Computed values

rhombohedral ordered Ga₀.₅Al₀.₅Sb(112̄0) slab in R3m, #160, 8.7 Å film by PBEsol => conduction band minimum below the vacuum level 4.13 eV
triclinic O₃I in P1̄, #2, isolated sheet, 2 layers by PBE+D3(BJ) => mean nearest-neighbor separation 1.869 angstrom, thickness t measured between outermost atomic centres 7.459 angstrom, average spacing between neighboring layers 4.910 angstrom
trigonal ordered Mg₀.₅Cd₀.₅Te in P3m1, #156, neutral Cd monovacancy (V_Cd), 36-atom cell, from the pure elements by PET-OMat-S (machine-learned potential) => formation enthalpy 2.33 eV
orthorhombic Pt₃Cu(110) slab in Pmmm, #47, 4.5 Å film by PBE => density of states within about 0.2 eV of the Fermi energy 1.523 states/eV per atom